Calculated properties

CaTl2Si2 (P4mm, tetragonal), (110)-plane biaxial strain: +0.5%
functional: PBEsol
remark: doubtful
density of states within about 0.2 eV of the Fermi level: 0.237 states/eV per atom

ZrSiC2 (P3m1, trigonal), [1-100] axis strained uniaxially by +1%
functional: PET-MAD-S 1.6 (machine-learned potential)
volume: 13.5 Å³ per atom

ordered Ge0.5Si0.5O2 (C2221, orthorhombic)
functional: LDA
volume: 13.2 Å³ per atom

HfTiNb2N4 (P2/m, monoclinic), [001] axis strained uniaxially by -0.5%
functional: PBEsol
longest distance from Ti to its first shell of neighbours: 2.141 Å
mean transverse strain: 0.153 %

Ta2Si4C5Ge (P3m1, trigonal)
functional: rev-vdW-DF2
density: 6.679 g/cm³
mean distance to the nearest neighbour: 1.973 Å
lattice constant a: 3.124 Å
lattice constant c: 17.85 Å
mean distance from the Ta site to its first shell of neighbours: 2.075 Å

AlMoC (P31m, trigonal)
functional: PET-MAD-S 1.6 (machine-learned potential)
formation energy: -0.01 eV per atom

Mg2CdPbO4 (P4mm)
functional: PBEsol
remark: doubtful: it includes the strain energy of another functional's geometry
formation energy: -1.58 eV per atom

Cd3Be3SSe5 (P3m1, trigonal), -4.5% biaxial strain parallel to (0001), zero out-of-plane strain
functional: PBE
hole mass (harmonic mean over directions): 0.388 m_e
energy relative to the unstrained cell: 36.63 meV/atom
mean in-plane stress, positive in tension: -6.350 GPa

ordered ZrSe0.5Te1.5 (P3m1, trigonal)
functional: PBE
remark: doubtful: it includes the strain energy of another functional's geometry
formation energy: -0.89 eV per atom

KScNb2O6 (Amm2, orthorhombic)
functional: PBEsol
density: 4.741 g/cm³
mean distance to the nearest neighbour: 2.068 Å
lattice constant a: 7.930 Å
lattice constant b: 5.512 Å
lattice constant c: 5.864 Å
mean distance from the Nb site to its 6 nearest neighbours: 2.009 Å

ScGe2SbSe5 (P3m1, trigonal), (0001)-plane biaxial strain: -1.5%
functional: LDA
hole mass (harmonic mean over directions): 0.640 m_e

alpha-Fe
functional: r2SCAN
density of states within about 0.2 eV of the Fermi level: 0.737 states/eV per atom
mean Fermi velocity: 4.500 10⁵ m/s
spin polarisation near the Fermi level: -66.69 %
shear modulus (Hill average): 69.35 GPa
Young's modulus (Hill average): 184.6 GPa
elastic constant C11: 232.3 GPa
expt.: shear modulus 83 GPa (bcc), Young's modulus 206 GPa (ferrite), C11 242 GPa (α, single crystal, 293 K, ultrasonic)

Ga3NPAs (P3m1, trigonal), (11-20)-plane biaxial strain: +1.2%
functional: PET-OMAD-S (machine-learned potential)
volume: 18.1 Å³ per atom

Mg2ZnSn2 (P2/c)
functional: PBEsol
volume: 23.3 Å³ per atom

B2NP (C2/m)
functional: rVV10
remark: without LO-TO splitting
highest zone-center phonon frequency: 1216 cm⁻¹

CoAlCu2 (P4mm, tetragonal), cell parameters taken from CoNiCu2
functional: PBEsol
resistivity times mean free path, ρλ (mean over directions): 8.031 10⁻¹⁶ Ω m²
resistivity times mean free path, ρλ (in the basal plane): 7.078 10⁻¹⁶ Ω m²
resistivity times mean free path, ρλ (along c): 10.99 10⁻¹⁶ Ω m²